Zr$_{3}$SnC (Cmcm, No. 63) was studied in r²SCAN, where its calculated band gap E$_{g}$ equals 0.00 eV.
Cu$_{3}$NiO$_{6}$ (P2/m, No. 10) was studied in r²SCAN, where its shear modulus equals 58 GPa and its Young's modulus (Y) equals 159 GPa.